Computed values

short-circuited CoSi$_{2}$(001)/Hf$_{0.5}$Zr$_{0.5}$O$_{2}$(001)/CoSi$_{2}$(001) capacitor with a ferroelectric Pca2_1 film and Si-terminated electrodes, 8 cation planes thick, ordered alloy, fluorite-type CoSi2 strained to fit the film, abrupt single-domain model, polarization counted from cubic fluorite, with 1/2 N added for each outermost cation at its top interface, polarized away from the top interface | PBEsol with a finer k-mesh on r²SCAN+rVV10 geometries (remark: not checked against measurements; the electrode is strained by up to 5.1%; includes any change in the interface's reconstruction) | energy change from the stoichiometric interface (relative to N2 at 0 K, uncorrected): -1.64 eV per N added
short-circuited Ru/wz-AlN/Ru heterostructure with all layers (0001)-oriented, 8 cation planes thick, hcp Ru strained to fit the film, abrupt single-domain model, with 2/3 N added for each outermost cation at its top interface, polarized toward the top interface | PBEsol with a finer k-mesh on r²SCAN+rVV10 geometries (remark: not checked against measurements; includes any change in the interface's reconstruction) | energy change from the stoichiometric interface (relative to N2 at 0 K, uncorrected): -0.91 eV per N added